compound  space group  system  theory  remark  specific surface energy [J m-2]
NiCaSi₂  Cmcm  (001) surface plane, 5.8-Å-thick slab  SevenNet-l3i5 (machine-learned potential)  -  1.06
SnCd₄S₄Se  R3m  (112̄0) surface plane, 3.9-Å-thick slab  DFT (LDA)  doubtful: it includes the strain energy of another functional's geometry  0.45
InZnY₂  P4/mmm  (110) surface plane, 5.1-Å-thick slab  DFT (LDA)  doubtful: it includes the strain energy of another functional's geometry  1.27
Ta₃Zr₂Ge₄  P2₁/c  (010) surface plane, 3.5-Å-thick slab  PET-OMAD-S (machine-learned potential)  -  2.27
CoCr₂B₂  P4/mbm  (101) surface plane, 6.5-Å-thick slab  DFT-r2SCAN  -  3.36
Zn₄Ag₄Au  I4/mmm  (110) surface plane, 12.4-Å-thick slab  DFT-r2SCAN  doubtful: it includes the strain energy of another functional's geometry  0.99
BiSn₂Cu₃  P6₃/mmc  (101̄0) surface plane, 7.3-Å-thick slab  DFT-HSE06  doubtful: it includes the strain energy of another functional's geometry  0.57
VFe4AlSi2  R-3m  (11-20) surface, 9.8 Å film  DFT-r2SCAN  -  2.88
HfSc₅N₆  C2/m  (010) surface plane, 4.7-Å-thick slab  PET-OMat-S (machine-learned potential)  -  2.76
Ir₄RuW₅  P4/mmm  (101) surface plane, 10.9-Å-thick slab  r²SCAN+D3(BJ)-ATM+SOC  doubtful: it includes the strain energy of another functional's geometry  3.74
CuNiScMg  F4̄3m  (110) surface plane, 8.8-Å-thick slab  BLYP  doubtful: it includes the strain energy of another functional's geometry  0.87
Zn₂Ti Laves phase  -  (101̄0) surface plane, 8.6-Å-thick slab  DFT-r2SCAN  -  1.72
NiRhSi₄  R3̄m  (112̄0) surface plane, 3.9-Å-thick slab  DFT-PBEsol  -  1.47
Ni₄Rh₅  I4/mmm  (101) surface plane, 6.6-Å-thick slab  DFT-PBEsol  -  2.55
NbRbCl₆  R3̄  (112̄0) surface plane, 4.7-Å-thick slab  DFT-PBEsol  -  0.03
Ta8Ru  I4/mmm  (110) surface, 6.9 Å film  BEEF-vdW  doubtful: it includes the strain energy of another functional's geometry  2.77
InRu₄Hf₅  P4/mmm  (110) surface plane, 4.5-Å-thick slab  r²SCAN+SOC  doubtful: it includes the strain energy of another functional's geometry  1.99
Cu₂Ac₂O₅  C2/m  (001) surface plane, 9.8-Å-thick slab  HISS  doubtful: it includes the strain energy of another functional's geometry  1.45
Co2NiAg  I4/mmm  (100) surface, 5.4 Å film  DFT-HSE06  doubtful: it includes the strain energy of another functional's geometry  1.13
MgB2C2  Pnnm  (001) surface, 6.9 Å film  mBEEF  doubtful: it includes the strain energy of another functional's geometry  2.64
AlGaPd  I4mm  (100) surface plane, 5.0-Å-thick slab  DFT-r2SCAN  -  1.24
Pt3AuSb8  R-3  (0001) surface, 11.3 Å film  r²SCAN+SOC  doubtful: it includes the strain energy of another functional's geometry  1.17
In₃NiLa₃Ge₂  P6̄2m  (101̄0) surface plane, 12.9-Å-thick slab  MACE-MPA-0 (machine-learned potential)  -  0.75
Cu₉Ag  P4/mmm  (101) surface plane, 10.2-Å-thick slab  DFT-HSE06  doubtful: it includes the strain energy of another functional's geometry  1.38